First-principles data

[r²SCAN] Zn2CdHgTe2Se2 in C2: volume = 29 Å³ per atom
[r²SCAN] SrPbGeSe4 in Ama2: volume = 29 Å³ per atom
[MS-B86bl] Ag8Sn in I4/mmm: volume = 18 Å³ per atom
[r²SCAN] orthorhombic YRhGe in Pnma, #62: volume = 19 Å³ per atom
[mBEEF] orthorhombic ordered Mg0.5Hg0.5S in Pmn21, #31: volume = 24 Å³ per atom
[HSE] orthorhombic Pt8ZnCd5Al2 in Amm2, #38: volume = 16 Å³ per atom
[GGA-PBEsol] monoclinic Tl4ZrTe4 in C2/m, #12: volume = 32 Å³ per atom
[r²SCAN] trigonal Fe2Ni7 in P-31m, #162: volume = 11 Å³ per atom
[r²SCAN] monoclinic WCo5 in Pm, #6: volume = 12 Å³ per atom
[SevenNet-l3i5 (machine-learned potential)] rhombohedral CoPd2Ni4 in R3m, #160: volume = 12 Å³ per atom
[GGA-PBEsol] hexagonal ZnTiO3: volume = 10 Å³ per atom
[HSE] monoclinic CoIrGeSi3 in Cm, #8: volume = 14 Å³ per atom
[GGA-PBEsol] orthorhombic ordered Al0.5In0.5N in Cmmm, #65: volume = 13 Å³ per atom
[r²SCAN] Ba2SrSnO in P4/mmm: volume = 31 Å³ per atom
[r²SCAN] rhombohedral ordered ScAs0.5Sb0.5 in R-3m, #166: volume = 23 Å³ per atom
[HISS] orthorhombic HfTi3Mn3Ir in Pmmm, #47 (remark: doubtful): volume = 14 Å³ per atom